First-principles data

Compound, Case, Functional, Remark, Result
perovskite (BaTiO3)_8 containing 1 Ba-site Ca and 1 Ti-site Hf, "one stress-free SQS supercell, R3m symmetry, a_pc ≤ b_pc ≤ c_pc", PBEsol on r²SCAN+rVV10 geometries, not checked against measurements, mean Ba Born charge Z* parallel to a 2.79 e; average Born effective charge of Ba along the b axis 2.79 e; site-averaged BEC of Ba along c 2.79 e; mean Ca Born charge Z* parallel to a 2.59 e; average Born effective charge of Ca along the b axis 2.59 e; site-averaged BEC of Ca along c 2.59 e
perovskite-phase BaTiO3 with 1 bismuth and 1 lithium co-substituted for barium in every 8 formula units, "most stable configuration found, fully relaxed, P4mm symmetry, pseudocubic a ≤ b ≤ c", PBEsol on r²SCAN+rVV10 geometries, not checked against measurements, mean Ba Born charge Z* parallel to a 2.77 e; average Born effective charge of Ba along the b axis 2.77 e; site-averaged BEC of Ba along c 2.84 e; mean Li Born charge Z* parallel to a 1.07 e; average Born effective charge of Li along the b axis 1.07 e; site-averaged BEC of Li along c 1.10 e